Q: What does GGA-PBEsol give for the (1 1 0) surface plane of MoTa (I4/mmm, tetragonal) (8.0-Å-thick slab)?
A: The workfunction is 4.07 eV.

Q: What does r2SCAN+SOC give for the (110) surface of Mg4Sc3Ag (P4/mmm) (12.3 Å film)?
A: The workfunction is 3.82 eV.

Q: What does r2SCAN+rVV10 give for the (1 0 1) surface plane of GaPtSi (P4/nmm, tetragonal) (10.1-Å-thick slab)?
A: The workfunction is 4.91 eV.

Q: What does DFT-LDA give for the (0001) surface of Sc4Pd2Al (R-3m) (14.7 Å film)?
A: The workfunction is 2.89 eV.

Task: estimate the PBEsol+SOC result for the (1 0 0) surface plane of UAsS (P4/nmm, tetragonal) (9.5-Å-thick slab).
Answer: workfunction 3.76 eV

Q: What does HSE give for the (10-10) surface plane of CuNi₃Y₂ (P6₃/mmc, hexagonal) (8.8-Å-thick slab)?
A: The workfunction is 2.98 eV.

Q: What does AM05 give for the (1 1 0) surface plane of AlAgAu₂ (P4/mmm, tetragonal) (6.6-Å-thick slab)?
A: The workfunction is 4.38 eV.

Q: What does optPBE-vdW give for the (0 1 0) surface plane of Al₅Ru₆Ti (Cmmm, orthorhombic) (12.7-Å-thick slab)?
A: The workfunction is 4.86 eV.

Task: estimate the DFT-LDA result for the (11-20) surface plane of SnSi₃CGe₃ (R3m, rhombohedral) (9.6-Å-thick slab).
Answer: workfunction 4.72 eV

Task: estimate the GGA-PBEsol result for the (0001) surface plane of Rh₂Sc₃ (P-3m1, trigonal) (16.6-Å-thick slab).
Answer: workfunction 2.85 eV

Task: estimate the AM05 result for the (1 1 0) surface plane of MgBa₅ (P4/mmm, tetragonal) (6.1-Å-thick slab).
Answer: workfunction 0.63 eV

Q: What does vdW-DF2 give for the (0 0 1) surface plane of epsilon-SnCu₃ (Pmmn, orthorhombic) (4.8-Å-thick slab)?
A: The workfunction is 4.74 eV.

Task: estimate the HSE result for the (1 0 0) surface plane of ThCr2Si2-type Rh₂SrAs₂ (8.1-Å-thick slab).
Answer: workfunction 4.01 eV

Task: estimate the r²SCAN result for the (001) surface of CaInF6 (Fm-3m) (8.6 Å film).
Answer: workfunction 10.22 eV

Q: What does DFT-LDA give for the (0001) surface plane of hexagonal Pt₃U (9.9-Å-thick slab)?
A: The workfunction is 4.61 eV.

Task: estimate the GGA-PBEsol result for the (1 0 0) surface plane of Pt₂IrMo₃ (P2/m, monoclinic) (9.7-Å-thick slab).
Answer: workfunction 5.17 eV